Cd7ZnS8 (space group Imm2), neutral Cd vacancy (site 2 of 4), 32-atom cell | DFT-HSE06 (remark: doubtful: the moment doesn't fit the electron count, so bands are partly filled on this k-mesh) | calculated max. energy gap near EF 0.914 eV | calculated HOMO-LUMO gap 0.000 eV | cell spin magnetic moment 1.5 μ_B | maximum local spin moment 0.222 μ_B
Au3Ag4 (space group Immm), (010) surface, 6.1 Å film | DFT-PBEsol | electron work function 4.76 eV
HgAgF6 (space group P-1), F_i^{0} center, supercell of 32 atoms | DFT-r2SCAN | maximum host-atom displacement 1.883 angstrom
Na2ZrCl6 (sodium zirconium chloride) (space group R-3) | rVV10 | compression modulus 16 GPa
AlInMg (space group I4mm) | DFT-r2SCAN | lattice constant a 3.134 angstrom | c-axis lattice parameter 12.79 angstrom
Cu4CsS3 (space group P4/mmm), Co_Cu center, 1 in every 16 substituted | DFT-HSE06 (remark: doubtful) | ΔE_sub -1.22 eV
ordered PbS0.5Te0.5 (space group P1), Se_S center (site 2 of 3), 1 in every 6 substituted | DFT (LDA) | calculated max. energy gap near EF 0.525 eV | calculated HOMO-LUMO gap 0.525 eV
MgSrBa2 (space group P4mm) | BEEF-vdW | density of electronic states g(E) within roughly 0.2 eV on either side of the Fermi level 1.386 states/eV per atom | ⟨vF⟩ 2.488 10⁵ m/s
MoTiHf2N2(010) (space group Amm2), 14.9 Å thick | HISS | electron work function 3.73 eV
Ti6Cu4In5Pb (space group Amm2) | r2SCAN+rVV10 | density of electronic states g(E) within roughly 0.4 eV on either side of the Fermi level 0.675 states/eV per atom
InPdPtLa (space group P6_3mc) | OFR2 | density of electronic states g(E) within roughly 0.2 eV on either side of the Fermi level 0.530 states/eV per atom
Co5RhNi5 (space group P1) | DFT-r2SCAN | calculated bandgap energy 0.00 eV